Computed values

When an O atom (bonded to 2 In and 1 Ga; 2.96 Å from the defect) at an O vacancy holding two H (charge 0; as two H on metals; the missing O was bonded to 2 In and 1 Zn; nearest metals In at 2.0 Å, In at 2.1 Å, Zn at 2.2 Å, Ga at 2.9 Å and Zn at 3.3 Å) in amorphous InGaZnO4 (cooled at 3 K/ps) is calculated with LAK on r²SCAN geometries (remark: such values missed their lab check; a learned potential made the glass), the quadrupole coupling C_Q of ¹⁷O is 4.67 MHz.